Calculated properties

When gaseous Zr(C6H10NO)2(NEt2)2 (C6H10NO has SMILES CN=C(C)C=C(C)[O-]) (from the crystal with space group C2/c, 2 formula units per primitive cell) is calculated with r²SCAN on an unrelaxed geometry taken from a crystal, the energy of the S = 1 state relative to the S = 0 state is 270 kJ/mol.
We ran LAK on r²SCAN geometries on an In atom (bonded to 5 O; 3.52 Å from the defect) at an O vacancy holding one H (charge +1; as H on metal; the missing O was bonded to 2 In and 1 Ga; nearest metals Ga at 1.9 Å, In at 2.1 Å, In at 2.5 Å, Ga at 3.5 Å and In at 3.5 Å) in a-InGaZnO4 (cooling rate 270 K/ps) (remark: such values missed their lab check, which had only other elements; a learned potential made the glass; the sign means little, as η is near 1) and found that its C_Q (e²qQ/h) of ¹¹⁵In is 178 MHz.
We ran r²SCAN+rVV10 on wurtzite AlN with Er on 4.17% of the cation sites (stress-free, one quasi-random Al46Er2N48 cell) (remark: this method missed its lab check) and found that its piezoelectric coupling coefficient kt^2 is 7.6 %.
When the gas-phase ion-pair formation e⁻ + Te(vinyl)Cl → TeCl⁻ + C2H3⁺ + e⁻ is calculated with r²SCAN-D4//ωB97X-D3(BJ) (remark: not checked against measurements), the reaction threshold energy from thermochemistry at 0 K is 8.97 eV.
We ran r2SCAN on an In atom (bonded to 6 O; 3.29 Å from the defect) at interstitial H (charge -1; as a hydroxyl; nearest metals In at 2.6 Å, In at 2.7 Å, In at 3.0 Å, In at 3.2 Å and In at 3.2 Å) in amorphous-phase In2O3 (remark: not checked against measurements; a learned potential made the glass; it may ionize in a larger cell; metals trap two of the electrons, and in HSE06 such forms are almost never as stable as charge +1; includes a lasting rearrangement of the glass; without the cell's charged background, about 0.2 eV higher per unit of positive charge; with the core hole its sign may differ) and found that its initial-state chemical shift of the In 1s binding energy from its mean in the defect-free film is -0.22 eV and its initial-state In 1s core-level binding energy shift relative to the same atom in the defect-free structure is -0.02 eV.
When the reaction Ru(C6H6)(chd) → Ru(chd)* + C6H6* (and then C6H6 leaves to the gas; Ru(C6H6)(chd) = (benzene)(1,3-cyclohexadiene)ruthenium) on pristine TiN(100) (1.16 nm² cell) is calculated with optB88-vdW//r²SCAN+rVV10 (remark: not checked against measurements), the reaction energy from the separated reactants to the adsorbed products is -1.92 eV, the reaction energy to the fully separated products, referenced to the separated reactants is -1.03 eV and the energy required to desorb the gaseous product is 0.89 eV.
We ran DD-RSH-CAM on an aluminum interstitial (Al_i) in c-boron nitride (remark: a lower state may be missing; the guest may have taken a host atom's site; this method missed its lab check on levels) and found that its emission linewidth at 300 K for hole capture by the 0 charge state is 0.86 eV.
When a Ga atom (neighbours O at 1.85, 1.89, 1.92, 1.95 and 2.28 Å; nearest metal Zn at 3.05 Å) in amorphous InGaZnO_x (In/Ga/Zn molar ratio 2/1/1) (defect-free, quenched sample 4) is calculated with LAK ΔSCF on r²SCAN geometries (remark: not checked against measurements; a learned potential made the glass), the EB(Ga 2p) − ⟨EB(Ga 2p, defect-free film)⟩ is 0.22 eV.
We ran HSE06 on r²SCAN geometries on the coherent twin interface on the (111) plane in InAs (indium arsenide) (#216) (a rotation twin, with 10×10²⁰ free holes per cm³) (remark: not checked against measurements; the cell has little or no gap) and found that its fault energy per unit area is 13.0 mJ/m².
We ran PBE0-D3(BJ)//ωB97X-D3(BJ) on the gas-phase dissociative ionization e⁻ + MnMe(CO)2 → Mn(CO)2⁺ + CH3 + 2 e⁻ (remark: not checked against measurements) and found that its reaction threshold energy from thermochemistry at 0 K is 8.70 eV.
We ran r²SCAN on r²SCAN+rVV10 geometries on intact adsorbed SiMe3(NEt2) on α-cristobalite SiO2(101) surface with 4.9 single silanol groups per nm² (coverage 0.61 per nm²) and found that its vacuum level (VL) shift due to the adsorbate, referenced to the adsorbate-free surface is -0.48 eV.
When the reaction RuO3(OH)* + H2 → RuHO2(OH)2* on Cu2O(100) with 5.6 bridging OH per nm² (a model of copper's native oxide), carrying the product of O-H* + RuO4 → O-RuO3(OH)* (1.43 nm² cell) is calculated with r²SCAN+rVV10 (remark: the precursor's own reaction is doubtful), the dTS(H–O) of the bond formed in the reaction is 1.32 Å, the dTS(Ru–H) of the bond formed in the reaction is 1.89 Å, the transition-state distance of the cleaved H-H bond is 0.98 Å and the lower bound on the imaginary frequency of the transition state is 1467 cm⁻¹.
We ran r²SCAN+rVV10 on the etch step (*N)SnF3 + HF(g) + H2O(g) → *NH + H2O(g) + SnF4(g) (HF breaking the last Sn-N back bond, with H2O as the proton's relay; once the site has reacted with 2 HF; Sn in place of the reacting Si atom; the site also has a dative bond to *NH; the site also has a dative bond to *NH2) on β-Si3N4(0001) with 6.0 NH2 and 6.0 NH per nm² (1.50 nm² cell) and found that its calculated band gap of the thin slab before the reaction step, including surface states is 4.09 eV and its calculated gap between the highest occupied and lowest unoccupied levels of the thin slab, surface states included, after the step and loss of any gaseous product is 3.89 eV.
We ran optB88-vdW//rev-vdW-DF2 on the elementary step NbF5* + * → NbF4* + F* on NbSi2(10-12) with Si termination (remark: this method puts whole depositions too far uphill) and found that its energy of reaction with all species adsorbed separately is -0.71 eV.
When MoOF4 adsorbed on a full inhibitor layer of acetic acid (bound by AcOH → C2H3O2* + ½ H2; 7.4 per nm²) on W(110) (clean surface) (1.48 nm² cell) is calculated with r²SCAN+rVV10 (remark: the adsorbed precursor is ionized, so this holds only at about one per cell), the minimum interatomic distance between Mo of the adsorbed molecule and O of the inhibitor layer is 2.78 Å, the precursor Mo height above the top non-hydrogen atom of the undisturbed layer is 2.7 Å and the total Bader charge of the adsorbed molecule is -0.60 e.
We ran PBE0-D3(BJ)//ωB97X-D3(BJ) on the dissociative (e,2e) reaction of gas-phase GeH(NH2)2 leading to neutral Ge(NH2)2 and the H⁺ ion (remark: not checked against measurements) and found that its reaction threshold energy from thermochemistry at 0 K is 14.84 eV.
We ran a collision-limit estimate on CCSD(T)//PBE0-D3(BJ) on the gas-phase reaction Mo(nPr)Cl5 → MoCl5 + nPr (remark: not checked against measurements) and found that its upper limit of log10 k∞ (k∞ in s⁻¹) at 200 °C is 10.6 and its upper limit of log10 k∞ (k∞ in s⁻¹) at 300 °C is 12.3.
We ran B2GP-PLYP-D3(BJ)//ωB97X-D3(BJ) on the gas-phase dissociative electron attachment e⁻ + CrMe → Cr⁻ + CH3 (remark: not checked against measurements) and found that its reaction threshold energy from thermochemistry at 0 K is 1.42 eV.
We ran r²SCAN+rVV10 on HF adsorbed on InP(100)-(2×2), ending in P dimers with one H each (coverage 0.72 per nm², intact) and found that its E_def,surf is 0.02 eV, its energy cost of distorting the adsorbate from its free geometry to its adsorbed geometry is 0.01 eV, its interaction energy between the distorted adsorbate and distorted surface is -0.41 eV, its nonlocal correlation contribution to the adsorption energy (dispersion) is -0.08 eV, its ΔZPE_ads is 0.04 eV and its highest harmonic vibrational frequency of the adsorbate is 3608 cm⁻¹.
We ran ωB97M-V//r²SCAN+rVV10 on the reaction Al* + 3 F* + 3 Sn(acac)2(g) → Al vacancy + Al(acac)3(g) + 3 SnF(acac)(g) at a top Al atom (originally bonded to 3 O and 3 F) on fluorinated alpha-Al2O3(0001), 15.3 F/nm² (1.37 nm² cell) (remark: r2SCAN+rVV10 missed its lab check on which materials etch) and found that its overall energy of reaction per atom etched is 2.89 eV.
We ran rev-vdW-DF2 on Se-site H in free-standing 1T-PtSe2 single layer and found that its stable charge state at midgap Fermi level is 0.00 e.
When Al(CH3)3F adsorbed on Al-terminated Al3Ta(110) is calculated with optB88-vdW//rev-vdW-DF2 (remark: the same calculation in rev-vdW-DF2 missed its lab check), the E_form using solid Al and CH4, HF and H2 gases as references is -1.22 eV.
When a single gas-phase pair of neutral Zr and Tc atoms (lowest electronic state found, head-on collision, by centre-of-mass energy) is calculated with scalar-relativistic ωB97M-V (remark: not checked against measurements), the minimum internuclear distance at a collision energy of 1 eV is 1.630 Å, the minimum internuclear distance at a collision energy of 3 eV is 1.580 Å, the minimum internuclear distance at a collision energy of 10 eV is 1.476 Å, the minimum internuclear distance at a collision energy of 30 eV is 1.324 Å, the minimum internuclear distance at a collision energy of 100 eV is 1.111 Å and the minimum internuclear distance at a collision energy of 300 eV is 0.902 Å.
We ran HSE06 on a vanadium substitutional in Si (silicon) (charge 0, spin 1/2, about D2d symmetry, nucleus: Si with 4 Si at 2.35 to 2.36 Å, 5.98 Å from the atom with the most spin, mean of 8 alike) (remark: the ground state is unsure; sensitive to the k-mesh) and found that its Voronoi atomic spin population ρ is -0.008 electrons, its integrated s spin density inside the atomic PAW sphere is -0.001 electrons and its integrated p spin density inside the atomic PAW sphere is -0.003 electrons.